With PBEsol + Boltzmann transport with a constant mean free path, we obtain for KNb4O5F [P4/mmm, No. 123] (r2SCAN-relaxed structure) (remark: not checked against measurements) a transverse orbital magnetoresistance ratio averaged over three axes for field times mean free path of 100 T nm of 0.88 %, a transverse orbital magnetoresistance ratio averaged over three axes for field times mean free path of 1000 T nm of 31 %, an orbital contribution to the longitudinal magnetoresistance at Bλ = 100 T nm, averaged over x, y and z of 0.12 % and an orbital contribution to the longitudinal magnetoresistance at Bλ = 1000 T nm, averaged over x, y and z of 1.6 %.